Calculated properties

Calculations on a two-dimensional crystal of BiCl3 (+1.2% equibiaxial in-plane strain) with HSE06@PBE yield an ionization potential (IP) of 8.32 eV.

With DFT-PBEsol, we obtain for a two-dimensional crystal of Sn3S4Se2 (uniaxial strain of +0.75% in the sheet plane, transverse to the shortest primitive vector) an ionization potential (IP) of 6.15 eV.

With BLYP+SOC, we obtain for a two-dimensional crystal of GeSSe (cell parameters taken from SnSSe) (remark: doubtful) an ionization potential (IP) of 6.02 eV.

With DFT-PBE, we obtain for a two-dimensional crystal of WMoO6 (remark: doubtful) an ionization potential (IP) of 8.85 eV.

Calculations on a two-dimensional crystal of GaS (uniaxial strain of +6% in the sheet plane, transverse to the shortest primitive vector) with DFT-PBE yield an ionization potential (IP) of 6.15 eV.

Calculations on a two-dimensional crystal of SnPtS2Se2 with DFT (LDA) yield an ionization potential (IP) of 6.14 eV.

With RPBE, we obtain for a two-dimensional crystal of WMoS4 (+1.5% equibiaxial in-plane strain) an ionization potential (IP) of 5.51 eV.

With DFT-PBE, we obtain for a two-dimensional crystal of GeSc2Te4 an ionization potential (IP) of 5.26 eV.